Computed values

NbFeCoSi (space group F-43m), (110) surface, 6.2 Å film; DFT (PBE); average DOS within approximately ±0.2 eV of the Fermi level 0.861 states/eV per atom; spin polarization ratio near the Fermi energy -2.39 %; largest local magnetic moment (spin contribution) 0.114 μ_B
ThCr2Si2-type BaPd2As2 (space group I4/mmm); DFT (r2SCAN); average DOS within approximately ±0.2 eV of the Fermi level 0.447 states/eV per atom